Compound & Space group & Case & Functional & Energy relative to the unstrained cell [meV/atom] & Uniaxial stress, positive in tension [GPa] \\
\hline
LuZn3PAs2 & #187 & uniaxial strain ∥ [0001]: +1% & PET-OMAD-S (machine-learned potential) & 1.223 & 1.563 \\